Calculated properties

At the transition-state theory on optB88-vdW//r2SCAN+rVV10 level, the reaction O-H* + HfI4 → O-HfI3* + HI at a full inhibitor layer of trimethoxy(propyl)silane (bound by Si(nPr)(OMe)3 + H* → SiC5H13O2* + CH4O; 2.8 per nm²) on amorphous SiO2 surface with an OH density of 4.1 nm⁻² (in-plane cell area 1.45 nm², pressure of the gas 10 Pa) (remark: not checked against measurements; one patch of a glass that a learned potential made; the slab has a lower form; with estimated vibrations) shows an Arrhenius activation energy of the reaction from the adsorbed state at 250 °C of 1.82 eV, a log10(k/s⁻¹) from the adsorbed state at 250 °C of -4.5, a common logarithm of the rate coefficient for the reverse process (per second) at 250 °C of 12.5 and a log10 of the reactive sticking probability at 250 °C of -16.9.